Simulation summary

With ωB97X-D3(BJ), we obtain for gaseous PCl2(NEtMe)⁻ (doublet, anion of: dichloro(ethylmethylamino)phosphine) a min. P-Cl distance (centre to ligand) of 2.368 Å, a longest center-to-ligand P–Cl distance of 2.530 Å, a d(P–N) of 1.677 Å, a Cl-P-Cl bond angle of 163 degrees, a smallest Cl–P–N bond angle of 93 degrees and a max. bond angle Cl-P-N of 94 degrees.
With PBE0-D3(BJ), we obtain for gaseous PCl5 a r_min(P–Cl), centre to ligand of 2.022 Å, a r_max(P–Cl), central atom to ligand of 2.125 Å, an intrinsic atomic orbital partial charge on the central phosphorus of 1.23 e and a q(P) of the central atom from Bader analysis of 2.55 e.
Calculations on gaseous PCl2(NHtBu) (name: (tert-butylamino)dichlorophosphine) with ωB97X-D3(BJ) yield a min. P-Cl distance (centre to ligand) of 2.055 Å, a longest center-to-ligand P–Cl distance of 2.102 Å, a d(P–N) of 1.657 Å, a Cl-P-Cl bond angle of 98 degrees, a smallest Cl–P–N bond angle of 97 degrees and a max. bond angle Cl-P-N of 105 degrees.